First-principles data

Task: estimate the DD-r²SCANH+SOC result for zinc-blende GaN in F$\bar{4}$3m (applied [110]–[001] shear of +4.5%).
Answer: calculated smallest direct gap 3.286 eV
Experimentally, unstrained GaN (zincblende, F-43m) has a band gap of 3.3 eV (low temperature).